{"compound": "CdSiAs₂(110)/ScVO₄(101) heterojunction", "method": "r²SCAN+rVV10 with HSE06 band edges", "valence band offset Ev(CdSiAs₂) − Ev(ScVO₄) [eV]": 3.12, "conduction band offset Ec(CdSiAs₂) − Ec(ScVO₄) [eV]": 0.43}
{"compound": "Ir₃Si(001)/Sr₃SiO(010) contact", "method": "r²SCAN+rVV10 with HSE06 band edges", "remark": "this method failed a lab check: a barrier's change between two metals on one substrate", "n-type SBH [eV]": 0.75, "p-type SBH [eV]": -0.06}